Calculated properties

| Compound | System | Theory | Remark | Result |
|---|---|---|---|---|
| In-Ga-Zn oxide (amorphous, 2:1:2 metal atomic ratio) | O atom (bonded to 2 In and 1 Zn; 3.35 Å from the defect) at interstitial H (charge -1; as H on metal; nearest metals Zn at 1.7 Å, Zn at 1.8 Å, In at 3.0 Å, Ga at 3.0 Å and In at 3.2 Å) | LAK on r²SCAN geometries | such values missed their lab check; a learned potential made the glass; usually not the lowest form at this charge | NQCC C_Q for ¹⁷O 4.71 MHz |
| a bilayer of ZrSSe (Se-Zr-S from the bottom) on ZrS2 in AbC CbA stacking | sites lettered from the bottom, anions in capitals, strained to a common lattice | rev-vdW-DF2 | not checked against measurements | potential step ΔV (upper minus lower vacuum) 87.5 mV |
| aqueous conversion of [Hg(C2HO4)(H2O)5]⁺ (octahedral, singlet, ligand bound by 1 carboxyl O, protonated at carboxyl O) to [Hg(C2HO4)(H2O)4]⁺ (trigonal bipyramidal, singlet, ligand bound by 1 carboxyl O, protonated at carboxyl O) | balanced by liquid water; ligand, in any protonation state: oxalate | r²SCAN-D4/SMD//B3LYP-D4 with no outer waters | not checked against measurements | standard Gibbs energy difference (products − reactants) at 25 °C 13.0 kJ/mol |
| uncovered AlN (10$\bar{1}$0) crystal face | etch step *AlCl + Cl2(g) → *AlCl-Cl + Cl (on 1 Al), where Cl is shared with Al (Cl2 splitting its Cl-Cl bond; once the site has reacted with 1 Cl2), in-plane cell area of 0.93 nm² | RPBE//r²SCAN+rVV10 | not checked against measurements; the product is barely a minimum | product energy relative to the separated reactants -2.03 eV |
| am-Ga$_{2}$O$_{3}$ | O atom (bonded to 3 Ga at 1.85 to 1.93 Å) (the higher in coupling of 2 such), quenched, defect-free, sample ID 6 | HSE06 on r²SCAN geometries | such values missed their lab check; a learned potential made the glass | NQCC C_Q for ¹⁷O 5.34 MHz |
| CH$_{3}$CHCH$_{2}$(ads) on the mixed Sc–Si termination of ScSi(010) (unit cell edges c < a < b) | - | detailed balance with unit sticking on rev-vdW-DF2 | this method missed its lab check on binding energies | log10 of the rate constant for desorption in s⁻¹ at 200 °C 8.6; log10 of the rate constant for desorption in s⁻¹ at 300 °C 10.0; log10 of the rate constant for desorption in s⁻¹ at 400 °C 11.1 |
| N$_{2}$ adsorbed on Ir(211) with a precoverage of 9.1 NH nm⁻² | A = 1.09 nm² | rev-vdW-DF2 | the layer rearranges into a higher form than its reference, and a lower one may exist | q$_{ads}$ (Bader) -0.25 e; adsorption-induced work function shift Δφ 0.31 eV; maximum harmonic vibrational wavenumber of the adsorbate 2108 1/cm |
| the aqueous cleavage of the Si-C bond of Si(OH)2F-CH3 (a cluster model of a low-k organosilicate) by OH⁻ with N(CH3)4⁺ | 3 further explicit waters, etchant at 1 mol/L, its parts already together, associative path | ωB97M-V/SMD//B3LYP-D4 | this method missed its lab check; B3LYP-D4 and ωB97M-V disagree, so the saddle may be misplaced | ΔG‡(25 °C, largest rise from reactants or any earlier minimum) 130.0 kJ/mol; log10 of the per-bond transition state theory rate in s⁻¹ at 25 °C with 1 M preformed etchant complex -10.0 |
| rock salt GaN with Mg on 12.5% of the cation sites and Mo on 4.17% of the cation sites | stress-free, one quasi-random Ga40Mg6Mo2N48 cell | r²SCAN+rVV10 | - | effective number of nearest neighbors of Ga 5.8; average first-shell bond length of Ga 2.103 Å; effective number of nearest neighbors of Mg 5.9; average first-shell bond length of Mg 2.180 Å; effective number of nearest neighbors of Mo 4.7; average first-shell bond length of Mo 1.967 Å |
| In-Ga-Zn oxide (amorphous, 1:4:1 metal atomic ratio) | O atom (bonded to 1 In, 2 Ga and 1 Zn; 2.52 Å from the defect) at interstitial H (charge -1; as H on metal; nearest metals Zn at 1.8 Å, In at 1.9 Å, Ga at 2.9 Å, Zn at 2.9 Å and In at 3.1 Å) | LAK on r²SCAN geometries | such values missed their lab check; a learned potential made the glass; usually not the lowest form at this charge | NQCC C_Q for ¹⁷O 2.17 MHz |
| bilayer of WSiGeN4 (N-Ge-N-W-N-Si-N from the bottom) on MoSi2N4 sliding from AbBcBbA BaAcAaB to AbBcBbA CbBaBbC stacking | stacking sequence read from the bottom up, capital letters denote anions, lattice-matched by strain | DFT (LDA) | not checked against measurements | a-axis lattice constant 2.905 Å; change in the potential step ΔV = V(vacuum above) − V(vacuum below) -100.5 mV; switchable 2D polarisation (half the magnitude of the change in vertical dipole per unit area) 0.445 pC/m; sliding barrier (out of AbBcBbA BaAcAaB stacking) 39.31 meV per unit cell; sliding barrier per area (out of AbBcBbA BaAcAaB stacking) 5.379 meV/Å²; sliding barrier (out of AbBcBbA CbBaBbC stacking) 0.34 meV per unit cell |
| interstitial hydrogen close to the interface of SiO$_{2}$ with the (001) face of silicon (model 2) | d = 0.1 Å into Si from interface 1, 2-fold Si coordination for q = +1, 1-fold for q = -1 | HISS | one site in one model; a metastable level in HSE06; includes a wider rearrangement of the stack; its rebonding leaves an atom further out short of a bond; its depth differs with its charge; the same calculation in HSE06 missed its lab check | +1/0 CTL with respect to the VBM of Si 1.03 eV |